{"formula": "Li2SrGeS4", "sg": "I-42m", "case": "(100) surface, 9.8 Å film", "xc": "r²SCAN", "VBM depth below vacuum [eV]": 6.7}
{"formula": "TlPO3 (001)", "sg": "P21/c, monoclinic", "case": "18.1 Å film", "xc": "r²SCAN+rVV10", "VBM depth below vacuum [eV]": 6.9}
{"formula": "magnesium lead selenide MgPb4Se5", "sg": "C2/m, monoclinic", "case": "(110) facet, 12.0 Å film", "xc": "GGA-PBEsol", "VBM depth below vacuum [eV]": 4.7}
{"formula": "magnesium lead tin selenide MgPbSnSe3", "sg": "P3m1, trigonal", "case": "(11-20) facet, 10.3 Å film", "xc": "revTPSS", "VBM depth below vacuum [eV]": 4.5}